First-principles data

- Sc3TiO6 in R-3, (10-10) surface: r2SCAN meta-GGA (remark: may be polar) E_surf 1.50 J m⁻²